First-principles data

FeRh₃Al₂ [P4/mmm] / PBEsol / net magnetization 0.68 μB per atom
Au2SnSb [R-3m] / PBEsol / basal-plane ρλ 7.856 10⁻¹⁶ Ω m² / product of resistivity and electron mean free path along the c direction 9.174 10⁻¹⁶ Ω m²
Ag₃AuAl₄ [I4mm] / optB88-vdW / electronic DOS in a window of about ±0.4 eV centered on the Fermi energy 0.256 states/eV per atom
CoI3 [R-3], at 1.5 GPa / OFR2 / calculated E_g 0.77 eV